r2SCAN on HSE06 geometries gives the oxygen–titanium complex (O_i–Ti_Hf) in monoclinic HfO2 in P21/c, monoclinic (charge -1, spin 1/2, about C1 symmetry, nucleus: O with 3 Hf at 2.04 to 2.15 Å, 2.53 Å from the atom with the most spin) (remark: this charge is never the stable one) a ¹⁷O quadrupole coupling constant of 0.78 MHz and a spin density integrated over the atom's Voronoi cell of 0.037 electrons.
r2SCAN on HSE06 geometries gives the copper–calcium complex (Cu_i–Ca_Al) in alpha-Al2O3 (charge -1, spin 1/2, about C3 symmetry, nucleus: O with 4 Al at 1.83 to 2.02 Å, 4.82 Å from the atom with the most spin, mean of 3 alike) (remark: this charge is never the stable one) a ¹⁷O quadrupole coupling constant of 2.02 MHz and a spin density integrated over the atom's Voronoi cell of 0.002 electrons.